Computed values

crystal; space group; system; method; remark; barrier for electrons from InP by G0W0 at the most stable face [eV]
SnIrSe; Pbca; (001) surface, against: InP; band alignment in G0W0 (on r²SCAN's bands); about 0.6 eV more on a face of like energy; -0.19
CaSn4Te5; I4/mmm, #139; (110) surface; band alignment in G0W0 (on r²SCAN's bands); about 0.8 eV less on a face of like energy; 0.66